Compound	Symmetry	System	Method	Remark	Mean outward relaxation of the nearest neighbours around the defect [Å]	Maximum host-atom displacement [Å]
orthorhombic Al8RuTaTi2	Amm2	neutral Al-site vacancy (V_Al) (next to 6 Al, 2 Ru, 1 Ta and 3 Ti), supercell size: 36 atoms	GGA-PBE	-	-0.027	0.278
CuPt-ordered In2PAs	R3m	neutral As on the P site (As_P), supercell size: 28 atoms	GGA-PBE	-	0.066	0.067
zinc-blende aluminum arsenide	F-43m	neutral Al-site vacancy (V_Al), supercell size: 54 atoms	GGA-PBE	-	-0.079	0.079
Ba3NiTa2O9	P-3m1	neutral O vacancy (next to 2 Ta), 30-atom cell	GGA-PBEsol	-	0.044	0.097
LiBa3N	P63/mmc	neutral Li vacancy, 30-atom cell	r²SCAN	-	0.010	0.088
trigonal Pb2Ag5O6	P-31m	neutral Pb on the Ag site (Pb_Ag) (6-fold site), supercell size: 26 atoms	GGA-PBE	-	0.304	0.358
orthorhombic AlInMnO4	Imma	neutral O-site vacancy (V_O) (next to 2 Al, 1 In and 1 Mn), supercell size: 28 atoms	GGA-PBEsol	not the ground state	-0.028	0.728
HfTi3O8	P-4m2	neutral Ti vacancy (site 2 of 2), 48-atom cell	GGA-PBE	-	0.233	0.539